Calculated properties

RPBE gives Ru at the Σ9 (221)[1-10] symmetric tilt grain boundary in fcc Rh (1.15 solute atoms per nm²) (remark: the same calculation in r2SCAN missed its lab check) a segregation energy at the most stable site, relative to the most stable site in bulk Rh (negative = bound) of -0.05 eV.
HSE06-D3(BJ) on r2SCAN+rVV10 geometries gives one N atom on free-standing monolayer h-BN with a 21.8° tilt boundary of pentagons and heptagons, with B-B bonds (the relaxed defect's two sides differ, and one is called the upper, where it lands from below) (remark: the gap may be that of the cell's other boundary) a calculated Γ–Γ electronic gap with 96 membrane atoms per supercell of 2.39 eV.
LAK on r2SCAN geometries gives an O atom (bonded to 2 In and 1 Zn; 3.74 Å from the defect) at an O vacancy with one H 2.9 Å away (charge -1; as H on metal; the missing O was bonded to 1 In and 2 Ga; the metals nearest to the vacant site are Ga at 1.4 Å, Ga at 1.6 Å, In at 2.2 Å, Ga at 2.8 Å and Ga at 3.5 Å) in amorphous In-Ga-Zn-O (In:Ga:Zn = 2:3:1) (remark: such values missed their lab check; a learned potential made the glass; metals trap two of the electrons, and in HSE06 such forms are almost never as stable as charge +1) an oxygen-17 quadrupolar coupling C_Q of 2.98 MHz.
ωB97M-V/SMD//B3LYP-D4 with no outer waters gives [Cr(C₅H₇O₂)(OH)(H₂O)₃]⁺ in aqueous solution (octahedral, quartet, ligand bound by 2 carbonyl O; ligand, in any protonation state: acetylacetonate) a HOMO eigenvalue of -9.100 eV, an energy of the lowest unoccupied molecular orbital (which may be diffuse) of 0.149 eV, a continuum solvation energy of -291.0 kJ/mol and a dipole moment relative to the centre of mass of 6.84 D.
r2SCAN gives a Zn atom (bonded to 4 O; 2.77 Å from the defect) at interstitial H (charge -1; as a hydroxyl; nearest metals Zn at 2.5 Å, Zn at 2.6 Å, Zn at 2.7 Å, Zn at 2.8 Å and Zn at 2.9 Å) in non-crystalline In-Zn oxide of metal composition In:Zn = 1:2 (remark: not checked against measurements; a learned potential made the glass; it may ionize in a larger cell; metals trap two of the electrons, and in HSE06 such forms are almost never as stable as charge +1; includes a lasting rearrangement of the glass; without the cell's charged background, about 0.2 eV higher per unit of positive charge; with the core hole its sign may differ) an initial-state Zn 1s core-level binding energy shift relative to the Zn average in the defect-free film of -0.19 eV and an initial-state zinc 1s core-electron binding energy minus that of the same atom without the defect of -0.46 eV.
rev-vdW-DF2 gives the band of the C-C stretch of CH3 bonded to C (mixed with the antisymmetric N-C stretch of CH2 bonded to C and N; rock of CH3 bonded to C; one mode per cell) at the reacting site after the step O-SiMe3* + SiH2(NEt2)2 → O-SiH2(NEt2)* + SiMe3(NEt2) (earlier: SiMe3(NMe2) binds at O-H and loses NMe2 as HNMe2) on α-cristobalite SiO₂(101) with a single-silanol density of 4.9 nm⁻² (slab model with a cell area of 1.6 nm²) (remark: such values missed their lab check in r2SCAN+rVV10; the product may have lower forms) a wave number (harmonic) of 1047 cm-1.
r2SCAN on HSE06 geometries predicts that a pair made of B replacing Ga and Cd replacing Ga in alpha-gallium(III) nitride (charge 0, spin 1/2, about C1 symmetry, nucleus: Ga with 4 N at 1.93 to 2.03 Å, 2.03 Å from the atom with the most spin) has a CQ(⁶⁹Ga) of 19.5 MHz and a spin density integrated over the atom's Voronoi cell of -0.006 electrons.
r2SCAN+rVV10 predicts that (Ca, Ti) co-doped layered hexagonal AlN with 16.7% Ca and 16.7% Ti on the cation sites, layers held flat (lattice-matched in plane to wurtzite (0001), biaxially strained by +1%, one SQS supercell (Al₃₂Ca₈Ti₈N₄₈)) (remark: not checked against measurements) has a total energy difference with respect to the wurtzite-phase film of 270.9 meV per formula unit.
r2SCAN molecular dynamics predicts that the recoil ejection of N from the surface of β-Si3N4(0001) with 6.0 Si-H and 6.0 NH per nm² (kick along the outward normal to the N atom, which has 3 N-Si bonds to the surface and lies 1.01 Å below the highest atom, 1.50 nm² cell at 0 K) (remark: not checked against measurements) has an estimated outward kinetic energy Ek retained by the nitrogen atom after ejection by a recoil of 13.16 eV of 0.04 eV, an estimated outward kinetic energy Ek retained by the nitrogen atom after ejection by a recoil of 13.88 eV of 0.81 eV and an estimated outward kinetic energy Ek retained by the nitrogen atom after ejection by a recoil of 15.9 eV of 2.94 eV.
r2SCAN predicts that an ordered substitutional alloy with Be occupying 1/8 of the In sites in indium(III) phosphide (F4̄3m) (In₇BeP₈ (F4̄3m), uncharged cell, stretched in the [111] direction with all other strains free to relax) has a lateral strain in the [11̄0] direction at 20.6% elongation of -2.6 %, a lateral strain in the [11̄0] direction at 21.2% elongation of -2.5 % and a lateral strain in the [11̄0] direction at 22.5% elongation of -2.3 %.
HSE06 predicts that a Si atom (bonded to 1 O at 1.65 Å and 3 Si at 2.33 to 2.37 Å; bonded to the added O; 1.9 Å into the Si from the Si/SiO2 interface at the channel's upper face) at interstitial O (charge 0; 0.8 Å into the Si from the Si/SiO2 interface at the channel's upper face) in a stack of HfO2/SiO2 on Si(001) (remark: one small model of the interface) has a ground-state IAO charge of Si of 0.48 e.
r2SCAN gives Sr/W co-substituted Pca2₁ ZrO₂ (Sr on 3.12% of cation sites, W on 3.12% of cation sites) (unstressed, one Zr₃₀SrWO₆₄ SQS, uniform polarization inversion, SA-type oxygen displacement across the cation planes, Pbcm structure on the path) (remark: not checked against measurements) an activation barrier for ferroelectric switching of 138.5 meV per formula unit, an energy of the polarization-reversed state with respect to the starting state, for a fixed dopant arrangement of 0.9 meV per formula unit and a Psp (half the switching charge along c) of 69.5 μC cm⁻².